First-principles data

According to PET-OMAD-S (machine-learned potential), ZrSiC2 [P3m1] (remark: without LO-TO splitting) has an ω_max(Γ) of 762 cm-1.